Computed values

Q: What does r2SCAN meta-GGA give for ZrC (zirconium(IV) carbide) (Fm-3m, #225) (under uniaxial tension along [111], all other stress components relaxed) (remark: past the first instability in r2SCAN)?
A: The min. Zr-C distance at max. stress (neighbors defined at zero strain) is 2.6 Å and the longest Zr-C distance at maximum stress among pairs that are neighbours in the undeformed lattice is 2.60 Å.